r²SCAN+rVV10 run on Cs3Ho3NpS8 (space group R-3m), 237Np Mössbauer resonance finished: Np isomer shift δ (vs. NpAl2) = -5 mm/s
DFT-r2SCAN run on PdCuAuIn (space group F-43m) finished: n(In 5s) per atom summed over filled states = 1.2, occupied In 5s band center relative to the Fermi level = -6.45 eV, n(In 5p) per atom summed over filled states = 2.4, occupied In 5p band center relative to the Fermi level = -3.73 eV
DFT-r2SCAN run on La5RuIn (space group P4/mmm) finished: optical absorption per unit volume of a small spherical particle in water between 400 and 700 nm = 16 μm²/μm³, optical absorption per unit volume of a small spherical particle in water between 700 and 1350 nm = 4.7 μm²/μm³
DFT-r2SCAN run on Ni3Ir (space group Imm2) finished: partial DOS of Ni 3d states at EF per eV and Ni atom = 1.33, partial DOS of Ir 5d states at EF per eV and Ir atom = 1.01